First-principles data

Pb7SnS8 [Fm-3m] / HSE06 hybrid DFT / CBM effective mass 0.16 m_e
Ga4Al2P3As3 [Pm], +1.2% uniaxial strain along [100] / r²SCAN+D3(BJ) / CBM effective mass 0.21 m_e
calcium metavanadate (CaV2O6) [C2/m], -1.5% uniaxial deformation along [010] / DFT-LDA (remark: doubtful) / CBM effective mass 4.50 m_e
Cs4AuI2Cl [P-1], lattice fixed to that of Rb4AuI2Cl / DFT (PBEsol) (remark: doubtful) / CBM effective mass 0.59 m_e
NiAs-type magnesium telluride, -0.5% uniaxial deformation along [1-100] / HSE06 hybrid DFT / CBM effective mass 0.27 m_e
HfZrSeO5 [Pm], -1.5% uniaxial deformation along [010] / MVS (remark: doubtful: the differences between the cells may be largely numerical noise or rounding) / CBM effective mass 0.58 m_e
C8H16N2O8S2 [P-1], -0.5% uniaxial strain along [001] / HSE06+D3 / CBM effective mass 3.76 m_e
ilmenite-type zinc metatitanate / HSE06 hybrid DFT / CBM effective mass 2.75 m_e